First-principles data

* BrHORb2 (P2_1/m), Br on the O site (BrO): HSE06 (0/+) level relative to the valence band maximum 3.51 eV, (0/+) level's depth below the conduction band minimum 1.54 eV, (-/0) level relative to the valence band maximum 3.68 eV, (-/0) level's depth below the conduction band minimum 1.37 eV
* Al6F21NaRb2 (C2), Al on the Na site (AlNa): r2SCAN with HSE06 band edges (remark: further charges may be stable; By its imaginary polar vibration the perfect crystal would distort at 0 K, and these numbers are for the undistorted form) (0/2+) level relative to the valence band maximum 7.58 eV, (0/2+) level's depth below the conduction band minimum 1.98 eV
* Cu2HgS3SeSn (Cm), Li on the Hg site (LiHg): HSE06 (-/0) level relative to the valence band maximum 0.05 eV, (-/0) level's depth below the conduction band minimum 0.57 eV
* LuBiO3 (Pnma), interstitial O: r2SCAN with HSE06 band edges (remark: further charges may be stable) (2-/0) level relative to the valence band maximum 0.94 eV, (2-/0) level's depth below the conduction band minimum 3.02 eV